Simulation summary

According to HSE06 hybrid DFT, monoclinic AgTaO3 (C2/m) (+1.6% (010) biaxial strain) has a theoretical direct band gap of 3.216 eV. At the r2SCAN meta-GGA level, monoclinic K2NiF2Br2 (C2/m) shows an average volume per atom of 22.2 Å^3/atom. At the vdW-DF-C09 level, rock-salt CdS (Fm-3m) (+4.5% strain applied along the [001] axis) shows a lowest optical phonon frequency at Γ (imaginary shown as negative) of 31.85 cm^-1. At the HSE06+D3(BJ) level, trigonal Zr2SnSe6 (P-3m1) shows an average volume per atom of 24.0 Å^3/atom. At the DFT-LDA level, rhombohedral Ga2Al2BN5 (R3m) shows a mh* (harmonic average over directions) of 0.652 m0. At the vdW-DF2 level, rhombohedral Zr3S5Se (R3) shows an E_f of -1.72 eV/atom. According to SG4, TaNbWMo3 (Pm) (on the lattice of TaNbWRu3) has a theoretical band gap Eg of 0.00 eV. According to r2SCAN meta-GGA, orthorhombic GaAl2N3 (Imm2) (+0.75% strain applied along the [001] axis) has a largest Ga–ligand distance in the first coordination shell of 1.963 Å and a mean strain normal to the load axis of -0.262 %.